Computed values

DFT-LDA run on As2 Cu1 Pd1 Sr2 (space group #187), (11-20) surface, 4.2 Å film (remark: doubtful) finished: near-Fermi-level density of states (DOS, window half-width ≈ 0.2 eV) = 0.831 states/eV per atom
HSE06 hybrid DFT run on Hf3Zr3NiBi2 (space group P31m), neutral Hf vacancy, 27-atom cell, from the pure elements (remark: doubtful: it includes the strain energy of another functional's geometry) finished: E_form = 2.97 eV
PET-MAD-S 1.6+D3(BJ) (machine-learned potential) run on InSbSe3 (space group Cmc21), sheet, 2 layers finished: cleavage energy = 0.32 J/m^2
DFT (PBEsol) run on Cu1 Ni3 (space group #166), (11-20) surface, 3.7 Å film finished: E_vac − EF = 4.57 eV
DFT (PBEsol) run on Cd1 Hf1 Pt1 (space group #11) finished: calculated band gap Eg = 0.00 eV
DFT (PBEsol) run on Al1 Co1 Rh1 Zn1 (space group #216) finished: lowest zone-center optical phonon frequency (negative if imaginary) = 210.5 1/cm
DFT (PBEsol) run on Ba1 Ga6 Zn2 (space group #123), lithium dopant on a gallium site (10-fold site), 1 in 24 finished: near-Fermi-level density of states (DOS, window half-width ≈ 0.4 eV) = 0.321 states/eV per atom
DFT (PBEsol) run on RhPt3Pd3 (space group R-3), neutral Pd-on-Pt antisite, 28-atom cell finished: near-Fermi-level density of states (DOS, window half-width ≈ 0.4 eV) = 1.606 states/eV per atom
vdW-DF-cx run on Cu1 Ni1 Ti1 W1 (space group #99) (remark: doubtful: it includes the strain energy of another functional's geometry) finished: formation energy = 0.01 eV per atom
SCAN+rVV10 run on Al1 In2 Zr1 (space group #139), (100) surface, 8.2 Å film (remark: doubtful) finished: near-Fermi-level density of states (DOS, window half-width ≈ 0.2 eV) = 0.690 states/eV per atom
MEAM (force field) run on Fe1 Mn4 Ni5 (space group #12) (remark: without LO-TO splitting) finished: highest-frequency Γ mode without LO–TO splitting = 316 1/cm
r2SCAN meta-GGA run on Li3 Na5 (space group #229), hafnium dopant on a sodium site (next to 8 Na), 1 in 20 finished: lattice parameter along the a axis = 7.844 Å, ⟨dNN⟩ (dopant site, 8-fold coordination) = 3.384 Å, lattice volume change on a per-atom basis = -4.242 %